DFT results

Calculations on K₂ScPaTe₄ in P2/m with r2SCAN+rVV10 yield a calculated band gap with spin-orbit coupling of 0.00 eV.
Calculations on Y₂RhIrZn in Imm2 with r²SCAN yield a calculated band gap with spin-orbit coupling of 0.00 eV.
Calculations on Sr₃PtZn₂ in Pnma with r²SCAN yield a calculated band gap with spin-orbit coupling of 0.00 eV.
With r²SCAN, we obtain for BaAu₂Zn in R3̄m a calculated band gap with spin-orbit coupling of 0.00 eV.
Calculations on Ba2AgSb in Amm2 with HSE yield a calculated band gap with spin-orbit coupling of 0.00 eV.
Calculations on Na3Cr2ZrTe6 in C2/m with r2SCAN+rVV10 yield a calculated band gap with spin-orbit coupling of 0.00 eV.
With r²SCAN, we obtain for Ni₂RhTe₂ in P2₁/m a calculated band gap with spin-orbit coupling of 0.00 eV.
Calculations on AgAuSe in C2/m with HSE yield a calculated band gap with spin-orbit coupling of 0.00 eV.
With HSE, we obtain for HgTh₂N₂ in I4/mmm a calculated band gap with spin-orbit coupling of 0.00 eV.
With HSE, we obtain for Sr₂MgPt₃Sb₄ in P4̄m2 a calculated band gap with spin-orbit coupling of 0.00 eV.
With HSE, we obtain for Sr₂Au₂SbAs in P6̄m2 a calculated band gap with spin-orbit coupling of 0.00 eV.
With r²SCAN, we obtain for Ti₂V₂W₃ in R3̄m a calculated band gap with spin-orbit coupling of 0.00 eV.
Calculations on Ta₄W₃Al in Pmmm with r²SCAN yield a calculated band gap with spin-orbit coupling of 0.00 eV.
With r²SCAN, we obtain for Sc₃Ir₂In in P4/mmm a calculated band gap with spin-orbit coupling of 0.00 eV.
Calculations on MgIrP in P21/c with HSE yield a calculated band gap with spin-orbit coupling of 0.00 eV.
With r2SCAN+U, we obtain for SrEuW₄O₁₂ in Pmm2 a calculated band gap with spin-orbit coupling of 0.00 eV.